First-principles data

| Crystal | Symmetry | System | Functional | Result |
|---|---|---|---|---|
| HgGa₂Po₄ | #82 | substitutional zinc impurity at the gallium site (Zn(Ga)) (site 1 of 2), 1 out of 10 | r2SCAN | lattice parameter a 6.349 Å; unit-cell edge length c 12.28 Å; ⟨d_NN⟩ (dopant site, 4-fold coordination) 2.731 Å; relative change in volume per atom -0.590 % |
| GdNiP | #194 | - | PBEsol | lattice parameter a 3.878 Å; unit-cell edge length c 15.41 Å |
| In₆N₅As | #157 | - | r2SCAN | lattice parameter a 6.349 Å; unit-cell edge length c 5.930 Å |
| BaSrRhGe | R3m | Ca substituting for Sr, 1 in 7 | r2SCAN | lattice parameter a 4.340 Å; unit-cell edge length c 25.73 Å; ⟨d_NN⟩ (dopant site, 6-fold coordination) 3.087 Å; relative change in volume per atom -0.759 % |
| Sc₃Ni₇P₄ | #12 | substitutional copper impurity at the nickel site (Cu(Ni)) (site 2 of 4), 1 out of 14 | r2SCAN | lattice parameter a 13.91 Å; lattice parameter b 3.661 Å; unit-cell edge length c 8.558 Å; ⟨d_NN⟩ (dopant site, 3-fold coordination) 2.352 Å; relative change in volume per atom 0.525 % |
| BaSr3Zn2 | C2/m | - | r2SCAN | lattice parameter a 19.60 Å; lattice parameter b 4.507 Å; unit-cell edge length c 13.85 Å |
| SrPd₂Ga₃ | #191 | substitutional zirconium impurity at the strontium site (Zr(Sr)), Zr doping level: 25% | r2SCAN | lattice parameter a 5.424 Å; unit-cell edge length c 4.233 Å; ⟨d_NN⟩ (dopant site, 18-fold coordination) 3.275 Å; relative change in volume per atom -3.528 % |
| enargite (Cu₃AsS₄) | - | substitutional cobalt impurity at the arsenic site (Co(As)), 1 out of 4 | r2SCAN | lattice parameter a 7.331 Å; lattice parameter b 6.358 Å; unit-cell edge length c 6.094 Å; ⟨d_NN⟩ (dopant site, 4-fold coordination) 2.126 Å; relative change in volume per atom -1.887 % |
| Ca2CdO3 | P-3m1 | - | r2SCAN | lattice parameter a 3.396 Å; unit-cell edge length c 8.173 Å |
| Au4In3Sb | I4/mmm | - | r2SCAN | lattice parameter a 5.679 Å; unit-cell edge length c 11.38 Å |
| LaAu₂GaSn | #129 | - | r2SCAN | lattice parameter a 4.578 Å; unit-cell edge length c 10.76 Å; mass per unit volume 10.62 g/cc; avg. NN distance r_NN 2.808 Å; minimum nearest-neighbour distance 2.583 Å |
| Sr₇Bi₃O₂ | #139 | - | r2SCAN | lattice parameter a 5.033 Å; unit-cell edge length c 28.77 Å |
| Sr₂Pd₂In₃ | #12 | - | r2SCAN | lattice parameter a 11.19 Å; lattice parameter b 4.485 Å; unit-cell edge length c 7.933 Å |
| CdI2-type SiS₂ | - | - | rVV10 | lattice parameter a 3.326 Å; unit-cell edge length c 5.841 Å |
| NiO₂F | #20 | - | r2SCAN | lattice parameter a 5.229 Å; lattice parameter b 6.100 Å; unit-cell edge length c 4.681 Å |
| Zr₂Ge | #189 | - | r2SCAN | lattice parameter a 7.449 Å; unit-cell edge length c 3.810 Å; mass per unit volume 6.940 g/cc; avg. NN distance r_NN 2.812 Å; minimum nearest-neighbour distance 2.702 Å |
| LiNbO3-type ZnGeO₃ | #161 | substitutional tin impurity at the germanium site (Sn(Ge)), 1 out of 8 | r2SCAN | lattice parameter a 5.049 Å; unit-cell edge length c 13.20 Å; ⟨d_NN⟩ (dopant site, 6-fold coordination) 2.038 Å; relative change in volume per atom 2.483 % |
| Cu₇Al₆ | #166 | - | r2SCAN | lattice parameter a 4.854 Å; unit-cell edge length c 25.23 Å |
| PtCu₆ | #139 | - | r2SCAN | lattice parameter a 2.727 Å; unit-cell edge length c 22.71 Å |
| EuGe2-type BaSi₂ | - | substitutional scandium impurity at the barium site (Sc(Ba)), Sc doping level: 16.7% | r2SCAN | lattice parameter a 4.024 Å; unit-cell edge length c 5.186 Å; ⟨d_NN⟩ (dopant site, 6-fold coordination) 3.057 Å; relative change in volume per atom -4.979 % |
| TaS₂ | #166 | substitutional platinum impurity at the tantalum site (Pt(Ta)), 1 out of 8 | r²SCAN+rVV10 | lattice parameter a 3.382 Å; unit-cell edge length c 35.94 Å; ⟨d_NN⟩ (dopant site, 6-fold coordination) 2.460 Å; relative change in volume per atom 0.146 % |
| Pt3B | P2221 | Al substituting for B, 1 in 8 | r2SCAN | lattice parameter a 3.853 Å; lattice parameter b 7.321 Å; unit-cell edge length c 4.006 Å; ⟨d_NN⟩ (dopant site, 6-fold coordination) 2.401 Å; relative change in volume per atom 2.461 % |
| TaWReS₆ | - | 2D form | r2SCAN | lattice parameter a 3.205 Å; lattice parameter b 16.62 Å; thickness t measured between outermost atomic centres 3.171 Å |
| In4GaAl3P8 | Cm | - | r2SCAN | lattice parameter a 13.92 Å; lattice parameter b 8.044 Å; unit-cell edge length c 6.963 Å |